DFT results

| crystal | space group | case | theory | remark | ⁷⁵As principal hyperfine coupling constant of smallest magnitude [MHz] | ⁷⁵As A-tensor principal value (second largest in magnitude) [MHz] | ⁷⁵As A-tensor principal value A_3 (ordered by increasing magnitude) [MHz] |
|---|---|---|---|---|---|---|---|
| zinc-blende GaAs | F-43m | O on As's site next to S on As's site, charge +1, spin 1/2, about Cs symmetry, nucleus: As with 4 Ga at 2.45 to 2.47 Å, 10.12 Å from the atom with the most spin | HSE | this charge is never the stable one; the isotropic part lacks core polarization; in a test radical the isotropic part was over 25% off the all-electron value | 4.54 | 4.59 | 8.93 |